First-principles data

With r2SCAN+rVV10, we obtain for TaCu$_3$Te$_3$Se (space group No. 160) an energy above hull of 2 meV/atom, a cohesive energy of 4.23 eV/atom, a density of 6.96 g/cm³ and a formation energy with spin-orbit coupling of -0.356 eV/atom.

Calculations on Bi3NF6 (space group Pbcm) with r²SCAN yield an energy above hull of 66 meV/atom, a cohesive energy of 3.72 eV/atom, a density of 8.15 g/cm³ and a formation energy with spin-orbit coupling of -1.882 eV/atom.

Calculations on α-Zn$_3$BO$_7$P with r²SCAN yield an energy above hull of 5 meV/atom, a cohesive energy of 4.94 eV/atom and a density of 4.42 g/cm³. Experimentally, it has a density of 4.442 g/cm³ (monoclinic, calculated from X-ray cell).

Calculations on MnZnY$_2$O$_6$ (space group No. 14) with r2SCAN+U yield an energy above hull of 0.0 meV/atom and a density of 5.95 g/cm³.